Simulation summary

Crystal, Symmetry, Functional, ε(0)
lithium silver chloride LiAgCl₂, "P3m1, No. 156", PBE, 6